DFT results

Within r²SCAN+rVV10, the reaction [C6H6N]* + ZnEt2 → Et* + [C6H6N]ZnEt (ZnEt2 = diethylzinc) at a full inhibitor layer of aniline (bound by aniline + OH* → C6H6N* + H2O; 4.5 per nm²) on a-Al2O3 slab with 7.2 surface OH per nm² (slab cell with a surface area of 1.11 nm²) (remark: one patch of a glass that a learned potential made; the slab has a lower form) is found to have a Zn–N distance of the forming or breaking bond in the activated complex of 2.09 angstrom, a C–Al distance of the forming or breaking bond in the activated complex of 2.25 angstrom, a Zn–C distance of the forming or breaking bond in the activated complex of 2.08 angstrom and a N–Al distance of the forming or breaking bond in the activated complex of 2.01 angstrom.